First-principles data

When chalcopyrite copper gallium sulfide is calculated with B1WC, the calculated smallest valence-to-conduction band gap at the same k-point is 2.024 eV. Experiment gives CuGaS2 (I-42d) a band gap of 2.43 eV (chalcopyrite, 300 K).
When Ba$_2$SrCl$_6$ [P$\bar{6}$2m] is calculated with HSE06, the calculated smallest valence-to-conduction band gap at the same k-point is 5.742 eV, the modulus of rigidity (Hill average) is 15.94 GPa, the E$_{VRH}$ is 41.75 GPa, the elastic modulus C$_{11}$ is 58.85 GPa, the elastic modulus C$_{12}$ is 31.40 GPa and the elastic modulus C$_{13}$ is 24.22 GPa.